DFT results

Formula  Space group  System  Functional  Remark  Result  measured
hydroxylated α-Al$_{2}$O$_{3}$(0001) (15.3 bridging OH/nm²)  -  ordered monolayer of the aminosilane C8H21NSi (O-H* + R-SiMe2(NMe2) → O-SiMe2R* + HNMe2, R = butyl), 3.41 molecules/nm², 2 per cell  rev-vdW-DF2  not checked against measurements  energy of reaction per attached molecule starting from the unfunctionalised substrate and the gas (negative if downhill) 0.25 eV; grafting energy per unit area from the vapour onto the ungrafted surface (negative = favourable) 0.9 eV/nm²  -
R-type 2L-WSe$_{2}$ in a sliding-induced stacking transition from AbA BcB to AbA CaC  -  ε$_{biaxial}$ = +2%, registry given bottom first, anions in caps  rev-vdW-DF2  not checked against measurements; sensitive to the choice of valence shells  shear domain wall energy γ$_{DW}$ from the Frenkel-Kontorova model 0.918 eV/nm; FK-model line energy of a tensile stacking boundary 1.440 eV/nm; FK-model width of a tensile domain boundary 5.88 nm  -
gas-phase reaction Ti(tBu)4 → TiH(tBu)3 + Me2C=CH2  -  -  transition-state theory on ωB97M-V//PBE0-D3(BJ)  not checked against measurements  log10 k∞ (s⁻¹) at 200 °C -4.8; log10 k∞ (s⁻¹) at 300 °C -1.6; log10 k∞ (s⁻¹) at 400 °C 0.6  -
ZnInGaO$_{4}$ (indium gallium zinc oxide)  R3m  oxygen-site selenium, ordered structure, O site coordinated by 1 Ga and 3 Zn, neutral charge state, defect concentration 1×10²⁰ cm⁻³  HSE06 (partly with r2SCAN force constants) + T-matrix and Boltzmann transport  the same calculation in r2SCAN missed its lab check; the real, disordered material conducts heat much less well  average mass-only phonon-defect scattering rate at 0.5 THz 0.0045 ns⁻¹; average mass-only phonon-defect scattering rate at 1 THz 0.076 ns⁻¹; average mass-only phonon-defect scattering rate at 1.5 THz 0.43 ns⁻¹; average mass-only phonon-defect scattering rate at 2 THz 1.7 ns⁻¹; average mass-only phonon-defect scattering rate at 3 THz 10 ns⁻¹; average mass-only phonon-defect scattering rate at 4 THz 26 ns⁻¹  -
a shorted capacitor of polar (Pca21) Hf0.5Zr0.5O2 (111) between N-ended MoN(0001) electrodes  -  6 cation planes thick, ordered alloy, NiAs-type MoN strained to fit the film, abrupt single-domain model, polarization counted from cubic fluorite, planes counted from the interface that the polarization points away from  r2SCAN+rVV10  not checked against measurements; the electrode is strained by up to 5.4%; an electrode reconstructed  average Bader charge of the cations in cation plane 1 2.66 e; average Bader charge of the cations in cation plane 2 2.68 e; average Bader charge of the cations in cation plane 3 2.68 e; average Bader charge of the cations in cation plane 4 2.67 e; average Bader charge of the cations in cation plane 5 2.67 e; average Bader charge of the cations in cation plane 6 2.64 e  -
epitaxial Al$_{0.25}$Ga$_{0.75}$N constrained to the in-plane lattice of its GaN(0001) substrate  -  N atom (bonded to 4 Ga at 1.94 to 1.96 Å; 5.0 Å from the defect's centre; 1.0 Å into the GaN from the interface at the N face (000-1) of GaN) at interstitial H (charge -1; 0.3 Å into the Al0.25Ga0.75N from the interface at the N face (000-1) of GaN) in a stack  r2SCAN ΔSCF on HSE06 geometries  atoms' shifts narrowly missed their lab check; one small model of the interface; the alloy is an ordered stand-in  N 1s core-level shift (CLS) from the mean binding energy inside the GaN in the absence of the defect -0.32 eV  -
amorphous multicomponent oxide with In, Ga and Zn cations in a mole ratio of 5:1:3  -  O atom (bonded to 1 In and 3 Zn; to 2 In and 2 Zn without the defect; 3.39 Å from the defect) at interstitial H (charge -1; as a hydroxyl; nearest metals Zn at 2.4 Å, Zn at 2.5 Å, In at 2.5 Å, In at 2.9 Å and In at 3.3 Å)  r²SCAN  such values missed their lab check; a learned potential made the glass; it may ionize in a larger cell; metals trap two of the electrons, and in HSE06 such forms are almost never as stable as charge +1; includes a lasting rearrangement of the glass  C_Q (e²qQ/h) of ¹⁷O -2.44 MHz; electric-field-gradient (EFG) asymmetry η 0.60  -
an isolated pair of neutral Fe and Os atoms  -  lowest electronic state found, relative to the separate atoms  scalar-relativistic CCSD(T)  not checked against measurements; lacks spin-orbit coupling, which matters here; less sure, as one determinant describes the pair poorly  pair potential V(r) at r = 1.4 Å 14.65 eV; pair potential V(r) at r = 1.5 Å 8.088 eV; pair potential V(r) at r = 1.6 Å 4.295 eV; pair potential V(r) at r = 1.8 Å -0.017 eV; pair potential V(r) at r = 2 Å -1.199 eV  -
ionization of [NbO(C$_{2}$H$_{4}$NO$_{2}$)(OH)$_{2}$(H$_{2}$O)] in water to its conjugate base [NbO(C$_{2}$H$_{4}$NO$_{2}$)(OH)$_{3}$]⁻ and H⁺  -  ligand, in any protonation state: glycinate  r2SCAN-D4/SMD//B3LYP-D4 with no outer waters and a literature proton hydration energy  the same calculation in ωB97M-V/SMD missed its lab check; the method's mean absolute error on like measurements is 4.0 log units  pKa value at 25 °C 8.3  -
non-crystalline sp² BN  -  one N2 molecule, at the bottleneck of one simulation cell, in a ring of 9 B and 9 N, centered 2.13 Å from the nearest atom of the unperturbed glass, shortest N–N contact 2.48 Å  r2SCAN on r2SCAN+rVV10 geometries  not checked against measurements; the glass is a bond-switching model; for the intact gas, which may also react with the glass  E$_{a}$ for permeation (highest transition state on the easiest route through the glass vs. the free gas) 1.49 eV; percolation barrier for diffusion through the glass, measured from the deepest site 1.32 eV  -
single Bi atom on freestanding monolayer 1H-MoTe$_{2}$ with a V_Mo defect  -  -  r2SCAN+rVV10  not checked against measurements; leaving the opening costs more  through-sheet diffusion barrier from the deepest site 2.19 eV  -
NH$_{2}$⁻ + In(NH$_{2}$) fragmentation channel in DEA to gaseous In(NH$_{2}$)$_{2}$  -  -  ωB97M-V//ωB97X-D3(BJ)  not checked against measurements  thermochemical onset at 0 K 0.54 eV  -
reaction Rh(C2H4)2Cp(g) + 49/2 H2O2(g) → Rh(s) + 9 CO2(g) + 31 H2O(g)  -  -  rev-vdW-DF2  this method missed its lab check, putting depositions too far uphill  ΔE$_{elec}$ of reaction -76.84 eV; reaction free energy at 200 °C with each gas at 1 bar -86.54 eV; reaction free energy at 300 °C with each gas at 1 bar -88.47 eV; reaction free energy at 400 °C with each gas at 1 bar -90.34 eV  -
RuSb  Pnma  r2SCAN-relaxed structure, b < a < c  r²SCAN  -  ρλ along the a axis at constant λ 15.5 ×10⁻¹⁶ Ω m²; ρλ along the b axis at constant λ 9.20 ×10⁻¹⁶ Ω m²; ρ₀λ product along c (constant mean free path approximation) 14.1 ×10⁻¹⁶ Ω m²; resistivity scaling figure of merit ρλ (constant-λ approximation, from orientation-averaged σ) 12.3 ×10⁻¹⁶ Ω m²  -
amorphous multicomponent oxide with In, Ga and Zn cations in a mole ratio of 1:2:1  -  O atom (neighbours Ga at 1.89 Å (which has 4 O), In at 2.22 Å (5 O), In at 2.23 Å (5 O), In at 2.44 Å (6 O); 1.75 Å from the defect) at an O vacancy (charge +2; the missing O was bonded to 2 In and 1 Ga; nearest metals Ga at 2.0 Å, In at 2.0 Å, In at 2.9 Å, In at 3.4 Å and Ga at 3.5 Å), broadening = 1 eV, energy calibrated to expt. ZnO peak  r2SCAN with a full core hole  not checked against measurements; a learned potential made the glass; includes a lasting rearrangement of the glass  O K-edge absorption cross section at the 1st of 2 peaks 1.42 Mb; maximum cross-section σ$_{max}$ of O K-edge absorption peak 2 of 2 0.61 Mb  -
D022-TiGa3  I4/mmm  r2SCAN structure  PBEsol  -  ρλ along the a axis at constant λ 13.9 ×10⁻¹⁶ Ω m²; ρ₀λ product along c (constant mean free path approximation) 15.3 ×10⁻¹⁶ Ω m²; resistivity scaling figure of merit ρλ (constant-λ approximation, from orientation-averaged σ) 14.4 ×10⁻¹⁶ Ω m²  -
RhSi  P213  Si vacancy  PBEsol + dilute-defect thermodynamics  not checked against measurements  effective defect formation energy in the stoichiometric compound at low temperature 1.29 eV  -
reaction Mo(cyclo[C(CHCH3)CHCHCHCHCH])(PhEt)* → Mo(PhEt)* + cyclo[C(CHCH3)CHCHCHCHCH]* on Mo(111)  -  PhEt: ethylbenzene  rev-vdW-DF2  this method missed its lab check; the barrier may be too low, as DFT didn't follow the whole path  forward activation barrier from the adsorbed reactant 0.48 eV  -
otherwise H-covered Ge(001)-2×1, with its top layer of Si  -  band of the Si-H stretch of SiH2 bonded to two Ge (the higher in wavenumber of 2 such; one mode per cell) at the reacting site before the step Cl* + H* → HCl(g) (with both atoms from the first of two neighbouring top atoms that aren't dimerised (SiH-Cl and SiH-H); each site atom also has an outer H), supercell cross-section 2.6 nm²  PBEsol  not checked against measurements  IR band intensity per simulation cell (electric field along the surface normal) 3.7 km/mol  -
amorphous multicomponent oxide with In, Ga and Zn cations in a mole ratio of 2:1:2  -  Ga atom (bonded to 4 O; 3.82 Å from the defect) at interstitial H (charge -1; as a hydroxyl; nearest metals Zn at 2.6 Å, In at 2.7 Å, In at 2.7 Å, Zn at 2.9 Å and In at 2.9 Å)  LAK on r2SCAN geometries  such values missed their lab check; a learned potential made the glass; it may ionize in a larger cell; metals trap two of the electrons, and in HSE06 such forms are almost never as stable as charge +1  ⁷¹Ga C_Q -16.5 MHz  -
gas-phase dissociative ionization e⁻ + IrCp(C2H4)(CO) → IrCp(CO) + C2H4⁺ + 2 e⁻  -  -  ωB97M-V//ωB97X-D3(BJ)  not checked against measurements; a ground state's spin is unsure  thermochemical onset at 0 K 12.82 eV  -
Si-terminated CaF2-type NiSi$_{2}$(111) with randomly deposited, annealed N at a coverage of 7.3 atoms nm⁻²  -  2-sample average, termination cut with the top plane 0.78 Å above the next (Ni) plane, 151 Å² surface supercell  r²SCAN  not checked against measurements  fraction of reflected electrons with conserved in-plane wavevector 0.62; electron band-switching probability on reflection 0.36  -
single Ir adatom on Ir(111) with a 3:1 Ir:Pt mixed surface layer  -  -  PBEsol  the same calculation in r2SCAN+rVV10 missed its lab check on metal adatoms; the added element's arrangement is assumed  E$_{ads}$ (vs. isolated atom, negative = bound) -6.259 eV  -
zinc-blende ZnSe  F-43m  interstitial Li  DD-RSH-CAM + a hydrogenic model with r2SCAN's band mass  a lower state may be missing; this method missed its lab check  donor level (+1/0) above E$_{v}$ 3.06 eV; donor level (+1/0) below E$_{c}$ 0.02 eV  ZnSe (F-43m): defect level below the conduction band 26 meV, or 0.026 eV (for Li, donor, interstitial, approximate), defect level below the conduction band 26 meV (for Li, interstitial donor)